Calculated properties

Compound, Space group, System, Functional, Remark, Result
monoclinic TiHfGe₂Te₈, Cm, "neutral point defect Vac(Ge) (next to 3 Te and 1 Ti), 36-atom cell, from the pure elements", SevenNet-0 (machine-learned potential), doubtful: it includes the strain energy of another functional's geometry, formation energy 0.54 eV
In2AlNP2, P3m1, "(11-20) surface, 5.8 Å film", r²SCAN, -, theoretical smallest direct gap 1.073 eV